Computed values

[r2SCAN ΔSCF on r2SCAN+rVV10 geometries] bare m-HfO2(-111) surface, C atom (bonded to 3 H and In; C-In 2.16 Å) of intact adsorbed InMe3, coverage 0.76 per nm² (remark: its lab check passed, but had no case like this): core-level C 1s binding energy (from the vacuum level of the adsorbate-free surface, calibrated to one measured line) = 288.59 eV
[r2SCAN with HSE06 band edges] 3C-SiC (F-43m), Te on C's site, in the growth that favours it most, with chemical potentials relative to the elements of -0.21 eV for Te and -0.59 eV for C (remark: not converged with the cell's size; an unsure finite-size correction; not checked against measurements): formation energy with Fermi level at valence band top (charge +2) = 3.33 eV, formation energy with Fermi level in mid gap = 5.55 eV
[r2SCAN+rVV10] a free-standing (111) film of 5 cation layers cut from monoclinic (P21/c) ZrO2, 2×1 cell, bare (remark: not checked against measurements): spacing between cation layers 1 and 2 (counted from the surface, mean of both faces) = 2.832 Å, spacing between cation layers 2 and 3 (counted from the surface, mean of both faces) = 2.846 Å
[r2SCAN on r2SCAN+rVV10 geometries] adsorbate-free Ru (0001) facet, reacted GaEt3 (split into C2H5Ga (on Ru) and 2 × C2H5 (on Ru)), coverage 0.99 per nm² (remark: other products may be lower): work function with the adsorbate = 3.96 eV